According to r2SCAN, cubic ReTcO6 (Fm-3m, #225) has a net spin moment of 0.00 Bohr magnetons per atom. According to r²SCAN+rVV10, cubic SrMg4Te5 (P213, #198) has a net spin moment of 0.00 Bohr magnetons per atom. At the r2SCAN level, orthorhombic Ba2BiNbO6 (Cmc21, #36) shows a net spin moment of 0.00 Bohr magnetons per atom. At the r²SCAN+rVV10 level, rhombohedral CsPd2S3 (R-3m, #166) shows a net spin moment of 0.00 Bohr magnetons per atom. At the r2SCAN level, AlRuO4 (Cmmm) shows a net spin moment of 0.00 Bohr magnetons per atom. According to r²SCAN+rVV10, monoclinic K2GeSe3 (P21/c, #14) has a net spin moment of 0.00 Bohr magnetons per atom. According to r2SCAN, orthorhombic Eu2NiN (Cmcm, #63) has a net spin moment of 3.27 Bohr magnetons per atom. According to r²SCAN+rVV10, monoclinic Rb3Zr2I7 (C2/c, #15) has a net spin moment of 0.00 Bohr magnetons per atom. At the r2SCAN level, cubic pyrochlore scandium pyrogermanate shows a net spin moment of 0.00 Bohr magnetons per atom. At the HSEsol level, cubic Zn3BeTe4 (P-43m, #215) shows a net spin moment of 0.00 Bohr magnetons per atom. According to r2SCAN, hexagonal V5Ga3O (P63/mcm, #193) has a net spin moment of 0.00 Bohr magnetons per atom. At the r²SCAN+rVV10 level, rhombohedral Bi10Se3 (R-3m, #166) shows a net spin moment of 0.00 Bohr magnetons per atom. At the r2SCAN level, tetragonal Cu6Al19S32 (P-42m, #111) (remark: the magnetic order is undecided) shows a net spin moment of 0.02 Bohr magnetons per atom. According to r2SCAN, tetragonal NiFe2O4 (nickel ferrite) (I-42d, #122) (remark: the magnetic order is undecided) has a net spin moment of 0.29 Bohr magnetons per atom. Experimentally, NiFe2O4 (spinel, Fd-3m) has a saturation moment per atom of 0.343 μB. At the r2SCAN level, tetragonal TlSmMo2O8 (P4/nnc, #126) (remark: 4f moments left out) shows a net spin moment of 0.00 Bohr magnetons per atom. According to r²SCAN+U, tetragonal Ba2NiIrO6 (I4/mmm, #139) has a net spin moment of 0.00 Bohr magnetons per atom.